DFT results

optB88-vdW on rev-vdW-DF2 geometries run on bare (111)-oriented nickel surface, ordered monolayer of the alcohol C4H10O (R-OH → RO* + ½ H2, R = butyl), coverage 5.5 molecules nm⁻², 2 per surface cell (remark: not checked against measurements; uncertain by about 0.2 μB) finished: adsorbate-induced shift in the spin moment of the FM slab = 0.1 μB per molecule